Calculated properties

CH3CH_ads → CH3C_ads + H_ads on silicon-terminated Mo3Si(110) by optB88-vdW//rev-vdW-DF2 (remark: not checked against measurements) => reaction energy E_rxn, non-interacting separate adsorbates 0.33 eV